DFT results

| formula | space group | system | theory | remark | result |
|---|---|---|---|---|---|
| Ca₂SiTe₄ | Cmmm | - | mBEEF | - | average DOS within approximately ±0.4 eV of the Fermi level 0.126 states/eV per atom |
| Ca5RhPd4 | P4/mmm | (110) surface, 9.9 Å film | MVS | - | average DOS within approximately ±0.2 eV of the Fermi level 0.385 states/eV per atom |
| BaCa₂Mg₂In₂ | R3̄m | Sn_In, site fraction 1/8 | vdW-DF-C09 | doubtful: it includes the strain energy of another functional's geometry | substitution energy E_sub -0.85 eV |
| La₂AgZn | Pm | - | HSE | - | cell volume per atom 28.3 A^3/atom |
| Ti₂NbMo₅ | I4/mmm | V_Mo× (next to 2 Mo, 2 Nb and 4 Ti), 32-atom supercell, elemental reference states | GGA-PBEsol | - | energy of formation 2.83 eV |
| Sr2Pd4P3 | I-4m2 | (100) surface, 4.2 Å film | GGA-PBEsol | - | surface formation energy 1.24 J/m^2 |
| Ti3Co2Cu3 | P-62m | (10-10) surface, 11.2 Å film | WC | - | average DOS within approximately ±0.2 eV of the Fermi level 0.896 states/eV per atom |
| CaCu₂Al(112̄0) slab | R3m | t_film = 10.4 Å | HSE | doubtful: it includes the strain energy of another functional's geometry | surface formation energy 1.07 J/m^2 |
| TlHBr₂(100) slab | I4/mcm | t_film = 3.7 Å | GGA-PBEsol | - | ionisation energy 6.36 eV |
| HgAsP | R3m | - | mTASK | - | theoretical largest energy gap near the Fermi level 1.104 eV; theoretical gap between the highest occupied and lowest unoccupied levels 1.104 eV |
| InSb₃Se₆(010) slab | P2₁/m | t_film = 4.1 Å | GGA-PBEsol | - | average nearest-neighbor distance ⟨dNN⟩ 2.557 Å; geometric slab thickness excluding atomic radii 3.295 Å; min. internuclear distance 2.437 Å |
| ZnCdGePbAs₄ | C2 | - | AM05 | - | average DOS within approximately ±0.4 eV of the Fermi level 0.190 states/eV per atom |
| MgAu₂F₈ | P2₁/c | Ag_Mg, site fraction 1/4 | r²SCAN | - | net μ_spin per cell 1 Bohr magnetons; maximum local spin moment 0.561 Bohr magnetons |
| chalcopyrite CuAlTe₂ | - | Ni_Al, Ni doping level: 10% | vdW-DF-C09 | doubtful: the moment doesn't fit the electron count, so bands are partly filled on this k-mesh | net μ_spin per cell 2.177 Bohr magnetons; maximum local spin moment 0.958 Bohr magnetons |
| Mg₄Bi₃ | I4̄3d | V_Mg×, bismuth-rich, 28 atoms/cell | r²SCAN | - | energy of formation 0.75 eV |
| Hf₃Zr₁₃W₂P₁₈ | P1 | middle pair | GGA-PBEsol | doubtful | pair interaction energy E_int (negative values indicate attraction) -0.395 eV |
| Y₂BiSbO₈ | Cmmm | - | GGA-PBEsol | - | harmonic mean of the directional hole effective masses 1.958 m_0; Hill shear modulus 68.07 GPa; modulus of elasticity (Hill average) 178.1 GPa; polycrystalline Poisson's ratio ν (Hill average) 0.308; aggregate compressional wave velocity VP 6.199 km s⁻¹ |
| Al₈PAs₇ | R3 | - | r²SCAN | - | lattice parameter a 9.814 Å; c-axis lattice parameter 12.01 Å |
| LaCo₂SiP | I4mm | B_P, site fraction 1/5 | GGA-PBEsol | - | substitution energy E_sub 1.99 eV |
| AcCuTeO₆ | P312 | - | r2SCAN+D3(BJ)-ATM | - | maximum local spin moment 1.032 Bohr magnetons |
| Mn₄SnSb₃ | P6̄m2 | V_Mn× (next to 2 Mn and 6 Sb), calculated in a cell of 32 atoms | PBEsol+DMFT | - | maximum dynamically screened moment of a d shell in the paramagnetic state 2.938 Bohr magnetons; largest instantaneous d-shell magnetic moment 3.205 Bohr magnetons |
| Sr2ZnGa3Al4 | P-4m2 | Au substituting for Ga (4-fold site), 1 in 12 | HSE | - | average DOS within approximately ±0.4 eV of the Fermi level 0.213 states/eV per atom |
| LaIrSbO₆(112̄0) slab | P312 | t_film = 10.6 Å | HSEsol | doubtful: this k-mesh is coarse for a metal | E_vac − E_CBM 5.25 eV |
| TaNb2Fe8Al | P3m1 | neutral Al-on-Fe antisite (site 4 of 4), 36-atom cell, from the pure elements | GGA-PBEsol | - | energy of formation -0.14 eV |